Calculated properties

formula	space group	theory	magnetization M [μB/atom]
Be1 Co2 Zr1	Fm-3m	DFT-PBE	0.0